Computed values

LAK ΔSCF on r²SCAN geometries gives a Ga atom (neighbours O at 1.76, 1.83 and 1.92 Å; H at 1.67 Å; nearest metal Ga at 3.07 Å; 1.67 Å from the defect) at an O vacancy holding one H (charge +1; as H on metal; the missing O was bonded to 1 In and 2 Ga; nearest metals Ga at 1.6 Å, Ga at 2.0 Å, In at 2.5 Å, Ga at 3.3 Å and Ga at 3.6 Å) in amorphous In-Ga-O with In:Ga = 1:5 (remark: not checked against measurements; a learned potential made the glass; without the cell's charged background, about 0.2 eV higher per unit of positive charge) a XPS chemical shift ΔE<sub>b</sub> of the Ga 2p level relative to its mean in the defect-free film of -0.12 eV.

r2SCAN meta-GGA predicts that H_i in a-In-Ga-Sn-O (In:Ga:Sn = 4:1:1) (155-atom cell, configuration 3) (remark: a learned potential made the glass; not checked against measurements) has a ⟨E⟩ over all O sites minus E of the most stable configuration found, charge state +1 of 0.79 eV and a root-mean-square deviation of the site energy from its mean over all O sites, q = +1 of 0.40 eV.

DD-PBE0 + transition-state theory with r²SCAN prefactors gives H interstitial in an amorphous In-Sn mixed oxide (In:Sn = 5:1 by moles of metal) (155-atom cell, configuration 4) (remark: a learned potential made the glass; the activation energy is too high, to judge by measurements on In-Ga-Zn oxides) an E<sub>a</sub> of defect diffusion in charge state +1, 100–400 °C of 1.45 eV and a log10 of the diffusion pre-exponential factor D<sub>0</sub> in cm²/s, charge state +1, 100 to 400 °C of -1.4.

ωB97M(2) with measured sublimation enthalpies and rev-vdW-DF2's formation energy of the solid predicts that the reaction Ni(CH2CHCH2)2(g) + 3 Al(CH3)3(g) + 5/2 H2(g) → NiAl(s) + 2 Al(CH2CHCH2)(CH3)2(g) + 5 CH4(g) (remark: the same calculation in ωB97M-V missed its lab check) has an enthalpy of reaction at 298 K of -3.82 eV.

rev-vdW-DF2 gives a single Ge adatom on clean TiC(100) (remark: the same calculation in r2SCAN+rVV10 missed its lab check on barriers) a hopping diffusion barrier E<sub>hop</sub> along the lowest-barrier direction of 0.139 eV.

r²SCAN+rVV10 gives the band of the bend of OH bonded to three La (mixed with the bend of OH bonded to Hf and two La; the 2nd highest in wavenumber of 3 such; 2 modes per cell) at the reacting site after the step O-H* + HfCl4 → O-HfCl3* + HCl on hydroxylated hexagonal La<sub>2</sub>O<sub>3</sub>(0001) at a coverage of 10.0 OH per nm² (cell area 1.2 nm²) (remark: one of several forms of this termination; the product may have lower forms) a contribution of the assigned motion to the band of 69 %.

CCSD(T)//ωB97X-D3(BJ) predicts that the gas-phase protolysis SiI2(OCH3)2 + HI → SiI3OCH3 + CH3OH (remark: the same calculation in ωB97M-V missed its lab check on activation energies; its basis overbinds saddles with such heavy atoms, so the barrier is probably too low) has a singlet TS enthalpy relative to isolated reactants (T = 298 K) of 87.5 kJ mol⁻¹.

DFT (PBEsol) gives tetragonal HfO<sub>2</sub>:Sr,Nb (P42/nmc, 6.25% Sr and 12.5% Nb relative to all cations) (stress-free, Hf<sub>26</sub>Nb<sub>4</sub>Sr<sub>2</sub>O<sub>64</sub> SQS supercell, one configuration) (remark: not checked against measurements; the tetragonal cell is distorted, and is tetragonal only on average) a shortest axis of the pseudocubic unit cell of 5.067 Å, a pseudocubic lattice parameter b<sub>pc</sub>, with a<sub>pc</sub> ≤ b<sub>pc</sub> ≤ c<sub>pc</sub> of 5.092 Å and a largest pseudocubic lattice parameter of 5.282 Å.

harmonic transition-state theory on rev-vdW-DF2 predicts that Ni(CH<sub>3</sub>CH(CH<sub>3</sub>)NCHCHNC(CH<sub>3</sub>)CH<sub>3</sub>)* → Ni* + CH<sub>3</sub>CH(CH<sub>3</sub>)NCHCHNC(CH<sub>3</sub>)CH<sub>3</sub>* on the Al-terminated Ni<sub>2</sub>Al<sub>3</sub>(10-11) surface (remark: this method missed its lab check on barriers) has a 200 °C forward rate constant, log10(k/s⁻¹) of 7.4, a 300 °C forward rate constant, log10(k/s⁻¹) of 8.3, a 400 °C forward rate constant, log10(k/s⁻¹) of 9.0 and a log10 of the reverse rate constant in s⁻¹ at 300 °C, per site at unit coverages of 4.4.

HSE06-D3(BJ)//r²SCAN+rVV10 gives the reaction O-GaCl2* + H2O → O-GaCl(OH)* + HCl (co-reactant's ligand exchange; following O-H* + GaCl3 → O-GaCl2* + HCl; the grafted Ga is bonded to one O and one OH of the surface) on (101) surface of α-cristobalite SiO<sub>2</sub> with 4.9 Q³ silanols per nm² (1.63 nm² supercell) (remark: not checked against measurements) an energy change on reactant adsorption (adsorbed minus separated) of -0.92 eV, a ΔE from infinitely separated reactants to infinitely separated products of 0.52 eV, a reaction energy from isolated reactants to adsorbed products (before desorption) of 0.31 eV and a gaseous product desorption energy of 0.21 eV.

G0W0@ωB97X-D3(BJ)//ωB97X-D3(BJ) predicts that gaseous Ni(CNMe) (name: (methyl isocyanide)nickel) (remark: not checked against measurements) has a binding energy of occupied level 7, counted from the highest, with levels of like energy grouped of 18.3 eV, a binding energy of occupied level 8, counted from the highest, with levels of like energy grouped of 24.6 eV and a binding energy of occupied level 9, counted from the highest, with levels of like energy grouped of 29.3 eV.

r²SCAN+rVV10 predicts that one Sr atom on free-standing monolayer 1T-HfS2 with two S vacancies, one in each face and as close as they can be (at the transition state for passing through) has a structural deformation energy of the sheet of 3.12 eV.

r²SCAN+rVV10 gives the etch step PF3(g) → F (on 1 Si) + PF2 (on 1 Ge) (PF3 breaking its P-F bond) on unpassivated Si<sub>0.5</sub>Ge<sub>0.5</sub>(100), p(2×2) buckled-dimer reconstruction (1.22 nm² surface cell) (remark: not checked against measurements; one random arrangement of the alloy) an energy change on adsorption of the intact reactant (negative if bound) of -0.98 eV and an E(product) − E(separated reactants) of -1.51 eV.

r²SCAN ΔSCF on r²SCAN+rVV10 geometries gives a C atom (in C5HF6O2; bonded to H and 2 C) of reacted hexafluoroacetylacetone (enol) (split into C5HF6O2 (on Y) and H (on O)) on hydroxylated bixbyite Y<sub>2</sub>O<sub>3</sub>(111) surface with 3.1 bridging OH groups per nm² (at a coverage of 0.52/nm²) (remark: not checked against measurements; other products may be lower) an initial-state part of the C 1s shift (relative to C bonded to H and 2 C in gaseous Hhfac) of -1.27 eV.

ωB97M-V//r²SCAN+rVV10 gives the reaction Zr* + 4 F* + Htfac(g) → Zr vacancy + ZrF3(tfac)(g) + HF(g) (tfac = trifluoroacetylacetonate) at a top Zr atom (originally bonded to 6 F; already out on the surface, 6.4 Å from its lattice site) on m-ZrO<sub>2</sub>(-111) fluorinated to 18.0 F per nm² (reconstructed surface, 1.33 nm² cell) (remark: r2SCAN+rVV10 missed its lab check on which materials etch; the surface has many rebuilt forms, and lower ones may exist; the surface is metastable, as it has a lower form) an overall reaction energy per removed atom of 2.34 eV.

HSE06 hybrid DFT predicts that an intact Si-O bond near the Si<sub>4</sub>O<sub>5</sub>N<sub>2</sub>/Si interface on the (001) face (1.4 Å into the amorphous Si4O5N2 from interface 1, total charge 0, reaction: among the atoms of Si-O + H2, a step that breaks H-H and forms Si-H and O-H) (remark: one path at one site in one model; a more direct path may be much lower; not checked against measurements) has an energy at the top of the minimum-energy path relative to the unreacted neutral site and isolated H<sub>2</sub> of 2.75 eV.

DFT (PBEsol) gives polar orthorhombic (Pca21) Hf0.75Zr0.25O2 with Ge on 3.12% of the cation sites (stress-free, one quasi-random Hf23Zr8GeO64 cell) (remark: not checked against measurements) a unit-cell edge length a of 5.245 Å, a b-axis lattice parameter of 5.017 Å and a c-axis lattice constant of 5.044 Å.

PBEsol ΔSCF on r²SCAN+rVV10 geometries predicts that a C atom (in CH3O; bonded to 3 H and O) of reacted MeOH (split into CH3O (on Si) and H (on C)) on bare (11-20) face of 4H-SiC (at a coverage of 0.93/nm²) (remark: other products may be lower) has a C 1s core-level binding energy (CLBE, from the surface's pre-adsorption vacuum level, aligned to one measured peak) of 291.03 eV and a C 1s binding energy shift relative to the substrate peak of 2.93 eV.

DD-r²SCAN predicts that the H<sub>i</sub>–B<sub>C</sub> complex in diamond (C) (spin state with total moment 1 μB for defect charge -1 and 0 μB for defect charge -2) (remark: the pair isn't bound at some charges) has an ε(−/2−) − E<sub>v</sub> of 5.21 eV and an E<sub>c</sub> − ε(−/2−) of 0.38 eV.

LAK on r²SCAN geometries gives an H atom (of a hydroxyl; nearest O at 0.986 and 1.74 Å; its O has Ga at 1.86 Å (which has 4 O), In at 2.26 Å (5 O)) at interstitial H (charge -1; as a hydroxyl; nearest metals Ga at 2.4 Å, In at 2.7 Å, Ga at 2.8 Å, Ga at 3.1 Å and Ga at 3.2 Å) in amorphous In-Ga-O with In:Ga = 1:2 (remark: such values missed their lab check, which had only other elements; a learned potential made the glass; metals trap two of the electrons, and in HSE06 such forms are almost never as stable as charge +1; includes a lasting rearrangement of the glass) a C_Q (e²qQ/h) of ²H of 0.230 MHz and an EFG asymmetry parameter η of 0.09.

LAK on r²SCAN+rVV10 geometries gives 2H-MoS<sub>2</sub> (P63/mmc) substitutionally doped with chlorine to 5.8×10²⁰ cm⁻³ (1.56% of the sulfur sites) (3D bulk layered phase, charge-neutral ordered dopants, undoped r2SCAN+rVV10 cell, dopant site with only a mirror plane (m), no spin-orbit) (remark: not checked against measurements; another form is close in energy, and other methods may prefer it) a change in VBM energy due to doping, with the host atom cores as reference of -0.013 eV, a valence-band-edge spectral weight after doping of 99 %, a percentage contribution of chlorine to the valence band maximum (VBM) of 0.2 %, a minority-spin VBM minus majority-spin VBM of 0.019 eV, a change in CBM energy due to doping, with the host atom cores as reference of -0.019 eV and a Bloch character retained by the conduction band edge of 75 %.

RPBE//rev-vdW-DF2 predicts that the reaction Si2H6* → 2 SiH3* on Si-terminated tetragonal MoSi2(112) precovered with 5.6 I per nm² (1.24 nm² cell) (remark: the surface itself rearranges; the barrier may be far too high, as the path may not begin at the reactant's lowest pose; the layer rearranges into a higher form than its reference, and a lower one may exist; the search may have missed a lower arrangement of the layer) has an activation barrier for the back reaction starting from separately adsorbed products of 1.65 eV.

HSE06 at r²SCAN's lattice predicts that the N<sub>i</sub>–Al<sub>Ga</sub> complex in hexagonal GaN (q = 0, point group C1) has a N–N bond length at the defect of 1.352 Å and a mean Al–N distance (defect Al to 4 N neighbours) of 1.885 Å.

ωB97X-D3(BJ) predicts that gaseous V(SiMe3)Cl3 (name: trichloro(trimethylsilyl)vanadium) has an interatomic distance d(V-Si) of 2.458 Å, a distance from the V centre to the nearest ligand Cl atom of 2.134 Å, a max. central atom-ligand distance d(V-Cl) of 2.154 Å, a θ<sub>min</sub>(Cl–V–Cl) of 113 deg, a ∠(Cl–V–Cl)_max of 123 deg and a smallest Cl–V–Si bond angle of 91 deg.